First-principles data

Crystal  Symmetry  Functional  Formation energy [eV/atom]
trigonal FeNi8  P-31m, no. 162  r2SCAN  -0.04
Y2OSe2  C2/m  r2SCAN  -2.74
orthorhombic Gd2CoSn4  Pnma, no. 62  r2SCAN  -0.52
orthorhombic ordered CdTe0.25Se0.75  Pmm2, no. 25  r2SCAN+rVV10  -0.67